DFT results

An O atom (bonded to 2 In and 2 Zn at 1.97 to 2.30 Å) in a-InGaZnO4 (cooling rate 3 K/ps) (quenched sample no. 3, free of defects) was studied in HSE06 on r2SCAN geometries (remark: such values missed their lab check; a learned potential made the glass), where its ¹⁷O quadrupolar coupling constant C_Q equals 2.43 MHz.

An O atom (bonded to 2 In and 1 Ga; 3.38 Å from the defect) at interstitial H (charge -1; as a hydroxyl; nearest metals Ga at 2.4 Å, In at 2.6 Å, In at 2.7 Å, Ga at 2.8 Å and Ga at 2.9 Å) in amorphous ternary oxide containing indium and gallium in a mole ratio of 1 to 1 was studied in LAK on r2SCAN geometries (remark: such values missed their lab check; a learned potential made the glass; the structure isn't a minimum in HSE06; metals trap two of the electrons, and in HSE06 such forms are almost never as stable as charge +1; includes a lasting rearrangement of the glass), where its ¹⁷O quadrupolar coupling constant C_Q equals 4.74 MHz.

An O atom (bonded to 3 In and 1 Ga; 3.07 Å from the defect) at interstitial H (charge -1; as a hydroxyl; nearest metals In at 2.6 Å, In at 2.6 Å, In at 2.7 Å, Ga at 2.8 Å and Ga at 2.9 Å) in amorphous ternary oxide containing indium and gallium in a mole ratio of 3 to 1 was studied in r2SCAN (remark: such values missed their lab check; a learned potential made the glass; it may ionize in a larger cell; metals trap two of the electrons, and in HSE06 such forms are almost never as stable as charge +1), where its ¹⁷O quadrupolar coupling constant C_Q equals -2.51 MHz and its quadrupolar asymmetry equals 0.49.

An O atom (bonded to 2 In and 1 Ga at 1.86 to 2.19 Å) in amorphous ternary oxide containing indium and gallium in a mole ratio of 2 to 1 (quenched sample no. 2, free of defects) was studied in r2SCAN (remark: such values missed their lab check; a learned potential made the glass), where its ¹⁷O quadrupolar coupling constant C_Q equals 5.45 MHz and its quadrupolar asymmetry equals 0.85.

An O atom (bonded to 3 In; 1.69 Å from the defect) at interstitial H (charge +1; as a hydroxyl; nearest metals In at 2.5 Å, In at 2.5 Å, In at 3.0 Å, In at 3.0 Å and In at 3.0 Å) in In-Ga-Zn oxide (amorphous, 5:1:3 metal atomic ratio) was studied in LAK on r2SCAN geometries (remark: such values missed their lab check; a learned potential made the glass), where its ¹⁷O quadrupolar coupling constant C_Q equals 2.73 MHz.

Within r2SCAN, an O atom (bonded to 2 In and 2 Zn; to 2 In and 1 Zn without the defect; 3.93 Å from the defect) at interstitial H (charge +1; as a hydroxyl; nearest metals Zn at 2.3 Å, Zn at 2.3 Å, In at 2.6 Å, In at 2.9 Å and In at 3.0 Å) in In-Ga-Zn oxide (amorphous, 3:1:2 metal atomic ratio) (remark: such values missed their lab check; a learned potential made the glass) is found to have a ¹⁷O quadrupolar coupling constant C_Q of -2.51 MHz and a quadrupolar asymmetry of 0.57.

An O atom (bonded to 3 Ga; 3.01 Å from the defect) at interstitial H (charge +1; as a hydroxyl; nearest metals Zn at 2.3 Å, Ga at 2.4 Å, Zn at 2.6 Å, Zn at 2.8 Å and Ga at 3.1 Å) in amorphous ternary oxide containing gallium and zinc in a mole ratio of 2 to 1 was studied in LAK on r2SCAN geometries (remark: such values missed their lab check; a learned potential made the glass), where its ¹⁷O quadrupolar coupling constant C_Q equals 4.58 MHz.

An O atom (of a hydroxyl; neighbours Ga at 1.95 Å (which has 5 O), Ga at 1.99 Å (6 O), Zn at 2.38 Å (5 O); H at 0.973 Å; 0.97 Å from the defect) at an O vacancy holding two H (charge +2; as one H on metal and a hydroxyl; the missing O was bonded to 4 In; nearest metals In at 2.0 Å, In at 2.3 Å, In at 2.4 Å, In at 2.7 Å and In at 3.6 Å) in In-Ga-Zn oxide (amorphous, 2:1:1 metal atomic ratio) was studied in LAK on r2SCAN geometries (remark: such values missed their lab check; a learned potential made the glass), where its ¹⁷O quadrupolar coupling constant C_Q equals -6.35 MHz and its quadrupolar asymmetry equals 0.47.

Within r2SCAN, an O atom (bonded to 2 Ga and 2 Zn at 1.89 to 2.15 Å) in In-Ga-Zn oxide (amorphous, 1:3:6 metal atomic ratio) (quenched sample no. 2, free of defects) (remark: such values missed their lab check; a learned potential made the glass) is found to have a ¹⁷O quadrupolar coupling constant C_Q of 2.85 MHz and a quadrupolar asymmetry of 0.60.

Within HSE06 on r2SCAN geometries, an O atom (bonded to 4 Zn at 1.87 to 2.15 Å) in In-Ga-Zn oxide (amorphous, 2:1:2 metal atomic ratio) (quenched sample no. 2, free of defects) (remark: such values missed their lab check; a learned potential made the glass) is found to have a ¹⁷O quadrupolar coupling constant C_Q of -2.06 MHz.

Within LAK on r2SCAN geometries, an O atom (bonded to 2 Ga and 1 Zn; 3.39 Å from the defect) at an O vacancy (charge 0; the missing O was bonded to 4 Zn; nearest metals Zn at 1.5 Å, Zn at 1.5 Å, Zn at 1.8 Å, Ga at 2.9 Å and Zn at 3.0 Å) in amorphous ternary oxide containing gallium and zinc in a mole ratio of 1 to 2 (remark: such values missed their lab check; a learned potential made the glass) is found to have a ¹⁷O quadrupolar coupling constant C_Q of 4.96 MHz.

Within LAK on r2SCAN geometries, an O atom (bonded to 3 In and 1 Zn at 1.97 to 2.18 Å) in amorphous In-Ga-Zn oxide (In:Ga:Zn = 5:1:6) (defect-free, quenched sample 3) (remark: such values missed their lab check; a learned potential made the glass; the sign means little, as η is near 1) is found to have a ¹⁷O quadrupolar coupling constant C_Q of -1.40 MHz.

Within r2SCAN, an O atom (bonded to 2 In and 1 Zn at 1.92 to 2.10 Å) in In-Ga-Zn oxide (amorphous, 1:2:1 metal atomic ratio) (quenched sample no. 4, free of defects) (remark: such values missed their lab check; a learned potential made the glass) is found to have a ¹⁷O quadrupolar coupling constant C_Q of 5.56 MHz and a quadrupolar asymmetry of 0.41.

An O atom (bonded to 2 In and 1 Zn; to 3 In and 1 Zn without the defect; 2.57 Å from the defect) at an O vacancy holding one H (charge -1; as H on metal; the missing O was bonded to 1 In, 1 Ga and 2 Zn; nearest metals Ga at 1.7 Å, Zn at 2.1 Å, In at 2.5 Å, Zn at 2.9 Å and Zn at 3.5 Å) in In-Ga-Zn oxide (amorphous, 4:2:3 metal atomic ratio) was studied in LAK on r2SCAN geometries (remark: such values missed their lab check; a learned potential made the glass; it may ionize in a larger cell; metals trap two of the electrons, and in HSE06 such forms are almost never as stable as charge +1), where its ¹⁷O quadrupolar coupling constant C_Q equals 4.13 MHz.

An O atom (bonded to 3 In; 3.30 Å from the defect) at an O vacancy (charge +2; the missing O was bonded to 4 In; nearest metals In at 2.2 Å, In at 2.5 Å, In at 2.9 Å, In at 3.0 Å and In at 3.6 Å) in a-In2O3 was studied in r2SCAN (remark: such values missed their lab check; a learned potential made the glass), where its ¹⁷O quadrupolar coupling constant C_Q equals 5.94 MHz and its quadrupolar asymmetry equals 0.27.

Within r2SCAN, an O atom (bonded to 2 In and 1 Ga; 3.03 Å from the defect) at an O vacancy (charge 0; the missing O was bonded to 2 In and 2 Zn; nearest metals In at 1.8 Å, Zn at 2.0 Å, Zn at 2.1 Å, In at 2.4 Å and Zn at 3.2 Å) in In-Ga-Zn oxide (amorphous, 3:1:1 metal atomic ratio) (remark: such values missed their lab check; a learned potential made the glass; the sign means little, as η is near 1) is found to have a ¹⁷O quadrupolar coupling constant C_Q of 1.90 MHz and a quadrupolar asymmetry of 0.95.